DFT results

α-cristobalite SiO2(101) surface with 4.9 single silanols/nm², etch step (*O)3Si(CH3) + HF(g) + H2O(g) → (*O)2SiF(CH3) + *OH + H2O(g) (HF breaking the Si-O back bond, with H2O as the proton's relay), 1.63 nm² cell / RPBE//r2SCAN+rVV10 (remark: r2SCAN+rVV10 missed its lab check on barriers; a better way to the gas may need less) / overall Ea (max. rise from any state to a later one, incl. desorption) 2.01 eV